Compound	Space group	Functional	Remark	Formation energy referenced to the I4/mmm phases of Mn2Ge and Ti2Ge [meV/atom]
monoclinic Mn3Ti5Ge4	C2/m	DFT (LDA)	doubtful: it includes the strain energy of another functional's geometry	-124.2